Computed values

r2SCAN+rVV10 gives Ca7F12 in P-1 a net moment of 0.0 μB per atom.